DFT results

At the DFT-r2SCAN level, NiRhTa₄ in #97 shows a single-crystal elastic constant C11 of 342 GPa, a single-crystal elastic constant C12 of 219 GPa, a single-crystal elastic constant C13 of 147 GPa, a single-crystal elastic constant C33 of 414 GPa, a single-crystal elastic constant C44 of 86.3 GPa and a single-crystal elastic constant C66 of 48.2 GPa. According to DFT-r2SCAN, Ca₂CuGa₄Pd₃ in #115 has a single-crystal elastic constant C11 of 114 GPa, a single-crystal elastic constant C12 of 63.6 GPa, a single-crystal elastic constant C13 of 90.0 GPa, a single-crystal elastic constant C33 of 112 GPa, a single-crystal elastic constant C44 of 23.1 GPa and a single-crystal elastic constant C66 of 15.9 GPa. According to DFT-r2SCAN, HfZn₄ in #74 has a single-crystal elastic constant C44 of 31.1 GPa, a single-crystal elastic constant C55 of 67.8 GPa and a single-crystal elastic constant C66 of 39.8 GPa. According to DFT-r2SCAN, CrGaHfRu in #216 has a single-crystal elastic constant C11 of 264 GPa, a single-crystal elastic constant C12 of 125 GPa and a single-crystal elastic constant C44 of 118 GPa. According to DFT-r2SCAN, SSe₇Y₄ in #1 has a single-crystal elastic constant C24 of 3.6 GPa, a single-crystal elastic constant C25 of 0.1 GPa, a single-crystal elastic constant C26 of -0.6 GPa, a single-crystal elastic constant C34 of -0.6 GPa, a single-crystal elastic constant C35 of 0.8 GPa and a single-crystal elastic constant C36 of -0.1 GPa. At the DFT-r2SCAN level, Nd₃O₇Re in #63 shows a single-crystal elastic constant C11 of 296 GPa, a single-crystal elastic constant C12 of 106 GPa, a single-crystal elastic constant C13 of 125 GPa, a single-crystal elastic constant C22 of 196 GPa, a single-crystal elastic constant C23 of 59.5 GPa and a single-crystal elastic constant C33 of 278 GPa. At the DFT-r2SCAN level, Ag₁₂Al₆Zn in #148 shows a single-crystal elastic constant C11 of 161 GPa, a single-crystal elastic constant C12 of 85.6 GPa, a single-crystal elastic constant C13 of 73.6 GPa, a single-crystal elastic constant C33 of 178 GPa, a single-crystal elastic constant C44 of 30.3 GPa and a single-crystal elastic constant C14 of 3.2 GPa. According to DFT-r2SCAN, SrPd2In in Pmmn has a single-crystal elastic constant C44 of 11.0 GPa, a single-crystal elastic constant C55 of 17.6 GPa and a single-crystal elastic constant C66 of 32.1 GPa. According to DFT-r2SCAN, MgAg6Sn in P4/mmm has a single-crystal elastic constant C11 of 137 GPa, a single-crystal elastic constant C12 of 48.1 GPa, a single-crystal elastic constant C13 of 81.3 GPa, a single-crystal elastic constant C33 of 106 GPa, a single-crystal elastic constant C44 of 43.0 GPa and a single-crystal elastic constant C66 of 6.1 GPa. According to DFT-r2SCAN, Mg₃MoN₄ in #12 has a single-crystal elastic constant C44 of 46.9 GPa, a single-crystal elastic constant C55 of 97.5 GPa, a single-crystal elastic constant C66 of 106 GPa, a single-crystal elastic constant C15 of 26.1 GPa, a single-crystal elastic constant C25 of -1.6 GPa and a single-crystal elastic constant C35 of 5.4 GPa. At the DFT-r2SCAN level, CeMg₂Ni₉ in #166 shows a single-crystal elastic constant C11 of 239 GPa, a single-crystal elastic constant C12 of 110 GPa, a single-crystal elastic constant C13 of 89.8 GPa, a single-crystal elastic constant C33 of 278 GPa, a single-crystal elastic constant C44 of 66.6 GPa and a single-crystal elastic constant C14 of 9.8 GPa. At the DFT-r2SCAN level, LaMgSi in #139 shows a single-crystal elastic constant C11 of 112 GPa, a single-crystal elastic constant C12 of 44.0 GPa, a single-crystal elastic constant C13 of 23.2 GPa, a single-crystal elastic constant C33 of 120 GPa, a single-crystal elastic constant C44 of 34.8 GPa and a single-crystal elastic constant C66 of 64.1 GPa. At the DFT-r2SCAN level, Ca₆Ga₂Ru in #189 shows a single-crystal elastic constant C11 of 55.5 GPa, a single-crystal elastic constant C12 of 21.8 GPa, a single-crystal elastic constant C13 of 28.0 GPa, a single-crystal elastic constant C33 of 52.9 GPa and a single-crystal elastic constant C44 of 26.8 GPa. At the DFT-r2SCAN level, CaCuH₄Rb in #11 shows a single-crystal elastic constant C11 of 53.0 GPa, a single-crystal elastic constant C12 of 12.8 GPa, a single-crystal elastic constant C13 of 11.1 GPa, a single-crystal elastic constant C22 of 52.1 GPa, a single-crystal elastic constant C23 of 13.1 GPa and a single-crystal elastic constant C33 of 53.9 GPa. At the r²SCAN+U level, cerium(III) vanadium(III) oxide in #14 shows a single-crystal elastic constant C11 of 339 GPa, a single-crystal elastic constant C12 of 124 GPa, a single-crystal elastic constant C13 of 110 GPa, a single-crystal elastic constant C22 of 290 GPa, a single-crystal elastic constant C23 of 144 GPa and a single-crystal elastic constant C33 of 253 GPa. At the DFT-r2SCAN level, Ni₈P₂Si in #71 shows a single-crystal elastic constant C11 of 318 GPa, a single-crystal elastic constant C12 of 168 GPa, a single-crystal elastic constant C13 of 192 GPa, a single-crystal elastic constant C22 of 303 GPa, a single-crystal elastic constant C23 of 164 GPa and a single-crystal elastic constant C33 of 270 GPa. According to r²SCAN+U, LiVO(PO4) in Pnma has a single-crystal elastic constant C11 of 131 GPa, a single-crystal elastic constant C12 of 69.8 GPa, a single-crystal elastic constant C13 of 71.3 GPa, a single-crystal elastic constant C22 of 301 GPa, a single-crystal elastic constant C23 of 71.3 GPa and a single-crystal elastic constant C33 of 180 GPa. According to DFT-r2SCAN, Al₃Pt₄Sr₂Zn in #115 has a single-crystal elastic constant C11 of 151 GPa, a single-crystal elastic constant C12 of 60.9 GPa, a single-crystal elastic constant C13 of 93.8 GPa, a single-crystal elastic constant C33 of 142 GPa, a single-crystal elastic constant C44 of 36.6 GPa and a single-crystal elastic constant C66 of 2.0 GPa. According to DFT-r2SCAN, BaIn₂Sr in #25 has a single-crystal elastic constant C11 of 32.3 GPa, a single-crystal elastic constant C12 of 15.4 GPa, a single-crystal elastic constant C13 of 16.0 GPa, a single-crystal elastic constant C22 of 40.1 GPa, a single-crystal elastic constant C23 of 22.2 GPa and a single-crystal elastic constant C33 of 43.7 GPa. At the r²SCAN+U level, NaFe(AsO4)F in C2/c shows a single-crystal elastic constant C11 of 129 GPa, a single-crystal elastic constant C12 of 56.4 GPa, a single-crystal elastic constant C13 of 47.4 GPa, a single-crystal elastic constant C22 of 208 GPa, a single-crystal elastic constant C23 of 50.4 GPa and a single-crystal elastic constant C33 of 135 GPa. According to r²SCAN+rVV10, 1T'-WTe2 in P21/m has a single-crystal elastic constant C11 of 176 GPa, a single-crystal elastic constant C12 of 42.1 GPa, a single-crystal elastic constant C13 of 12.7 GPa, a single-crystal elastic constant C22 of 130 GPa, a single-crystal elastic constant C23 of 19.4 GPa and a single-crystal elastic constant C33 of 33.4 GPa. According to DFT-r2SCAN, Au₃La₂Si in #25 has a single-crystal elastic constant C44 of 34.7 GPa, a single-crystal elastic constant C55 of 10.8 GPa and a single-crystal elastic constant C66 of 25.4 GPa. According to DFT-r2SCAN, Ca2YTaN4 in P2/m has a single-crystal elastic constant C11 of 371 GPa, a single-crystal elastic constant C12 of 80.6 GPa, a single-crystal elastic constant C13 of 73.3 GPa, a single-crystal elastic constant C22 of 360 GPa, a single-crystal elastic constant C23 of 72.8 GPa and a single-crystal elastic constant C33 of 332 GPa. At the DFT-r2SCAN level, AgLaPtY in #216 shows a single-crystal elastic constant C11 of 119 GPa, a single-crystal elastic constant C12 of 63.9 GPa and a single-crystal elastic constant C44 of 10.9 GPa.